Computed values

DFT (PBEsol) run on monoclinic IrSnTe (space group P21/c), -3% biaxial strain in the (001) plane (remark: without LO-TO splitting) finished: highest optical phonon frequency at Γ = 241 cm-1
GFN1-xTB (tight binding) run on Rh7Ga (space group Fm-3m), +2.4% uniaxial strain along [001], other dimensions held (remark: without LO-TO splitting) finished: highest optical phonon frequency at Γ = 240 cm-1
SOGGA run on monoclinic HfSnO4 (space group C2/c) (remark: doubtful: it includes the strain energy of another functional's geometry) finished: heat of formation = -2.6 eV/atom
PET-OMat-S (machine-learned potential) run on tetragonal Li2Be2PBi (space group P4mm) finished: Hill shear modulus = 19.68 GPa, Hill Young's modulus EH = 52.05 GPa, stiffness matrix element C11 = 103.4 GPa, stiffness matrix element C12 = 17.70 GPa, stiffness matrix element C13 = 29.97 GPa, stiffness matrix element C33 = 78.51 GPa
CAM-B3LYP run on monoclinic calcium pyroniobate (space group C2/m) finished: calculated lowest direct band-gap energy E_dir = 9.041 eV
DFT (PBEsol) run on monoclinic hafnium molybdate (space group C2/c), +3% uniaxial strain along [100], other dimensions held finished: calculated lowest direct band-gap energy E_dir = 2.940 eV
DFT (PBEsol) run on hexagonal ordered W0.25Mo0.75C (space group P-6m2) finished: compression modulus = 382 GPa
HLE16 run on tetragonal Ti2Rh2AsP (space group P-4m2) finished: orientationally averaged effective hole mass (harmonic average) = 0.654 m_e